Simulation summary

According to PBEsol, the neutral point defect Au_Sb in BeAuSb (space group Cmc21, No. 36) (24-atom cell, from the pure elements) has a formation energy of 0.5 eV.

At the LDA level, a neutral Ge vacancy in beta-Ge3N4 (space group P63/m) (28-atom cell, N-rich) (remark: doubtful: it includes the strain energy of another functional's geometry) shows a formation energy of 8.4 eV.

At the PBE level, neutral S on the Re site in hexagonal Re$_{3}$As$_{2}$S$_{3}$ (space group P$\bar{6}$2m) (24-atom cell, from the pure elements) (remark: doubtful: it includes the strain energy of another functional's geometry) shows a formation energy of 0.9 eV.

According to PBE, the neutral point defect V_O (next to 1 Ir, 1 Ru and 1 W) in Ir2RuWO8 (space group Cmmm, No. 65) (24-atom cell, from the pure elements) has a formation energy of 3.4 eV.

At the PBEsol level, the neutral point defect Ge_Si in Ge5Si (space group Imm2, No. 44) (under -0.75% of biaxial strain in the (001) plane, 54-atom cell, Ge-rich) (remark: doubtful) shows a formation energy of 0.0 eV.

According to LDA, the neutral point defect Si_Ge in GeSiN2O (space group P1, No. 1) (30-atom cell, from the pure elements) (remark: doubtful: it includes the strain energy of another functional's geometry) has a formation energy of -2.7 eV.

At the PW91 level, the neutral point defect V_N (next to 3 Ta and 1 W) in WTaN2 (space group P3m1, No. 156) (under +0.8% of biaxial strain in the (0001) plane, 32-atom cell, from the pure elements) (remark: doubtful: it includes the strain energy of another functional's geometry) shows a formation energy of 1.9 eV.

According to PBEsol, a neutral O interstitial in Al2B4PN5 (space group C222) (24-atom cell, from the pure elements) has a formation energy of 0.5 eV.

According to r2SCAN, the neutral point defect In_As in ordered In0.5Al0.5As0.5Sb0.5 (space group R3m, No. 160) (28-atom cell, from the pure elements) has a formation energy of 1.1 eV.

According to LDA, the neutral point defect V_O (site 2 of 8) in ordered Sn0.125Ge0.125Si0.75O2 (space group C2, No. 5) (24-atom cell, from the pure elements) (remark: doubtful: it includes the strain energy of another functional's geometry) has a formation energy of 5.5 eV.

At the PBEsol level, the neutral point defect V_Cs in Cs2HF (space group R-3m, No. 166) (28-atom cell, from the pure elements) shows a formation energy of 2.9 eV.

At the PBEsol level, a neutral Ba vacancy (site 2 of 2) in Ba3ZrTi2O9 (space group P-3m1) (30-atom cell, from the pure elements) shows a formation energy of 8.8 eV.

At the rev-vdW-DF2 level, the neutral point defect W_Mo in Mo2WNbSe8 (space group P-6m2, No. 187) (36-atom cell, from the pure elements) shows a formation energy of 0.4 eV.

According to MACE-MPA-0 (machine-learned potential), the neutral point defect V_C in Hf2CO (space group R-3m, No. 166) (28-atom cell, from the pure elements) has a formation energy of 2.5 eV.

At the r2SCAN level, the neutral point defect As_P in ordered AlAs0.5P0.5 (space group P-4m2, No. 115) (32-atom cell, from the pure elements) (remark: doubtful: it includes the strain energy of another functional's geometry) shows a formation energy of 0.2 eV.

At the r2SCAN level, the neutral point defect Co_i in skutterudite CoAs3 (32-atom cell, Co-rich) (remark: doubtful: it includes the strain energy of another functional's geometry) shows a formation energy of 1.4 eV.